[r²SCAN] YRh2In (space group P4/mmm): width of hyperbolic range = 0.00 eV, mean interband ε2 from 800 to 2500 nm = 35
[r²SCAN+U] FeGa2GeO6 (space group C2/c, #15): hole mass (along c) = 4.8 m_e